DFT results

With ωB97M-V//ωB97X-D3(BJ), we obtain for the gas-phase dissociation B(vinyl)3 → B(vinyl)2 + C2H3 (remark: not checked against measurements) a bond dissociation energy at 0 K of 4.60 eV.

With ωB97M-V//ωB97X-D3(BJ), we obtain for the gas-phase dissociation InMe(OSiH3) → InMe + SiH3O (remark: not checked against measurements) a bond dissociation energy at 0 K of 2.72 eV.